At the r2SCAN+rVV10 level, N2O adsorbate on a bare m-HfO2(001) slab (adsorbed as the whole molecule, 0.95 per square nanometre) (remark: the surface is metastable, as it has a lower form) shows a shortest bond from adsorbate N to surface Hf of 2.55 Å, a shortest bond from adsorbate O to surface Hf of 2.19 Å, a shortest bond from adsorbate N to surface O of 1.39 Å, a largest N-O bond length change upon adsorption of 0.199 Å and a maximum adsorption-induced N–N bond length change of 0.107 Å.